Calculated properties

Within r2SCAN with semicore states, an O atom (bonded to 3 Ga at 1.88 to 2.04 Å) in amorphous InGaZnO4 of low density (4.75 g/cm³) (defect-free, quenched sample 7) (remark: such values missed their lab check; a learned potential made the glass) is found to have a ¹⁷O quadrupole coupling constant (C_Q) of 5.73 MHz.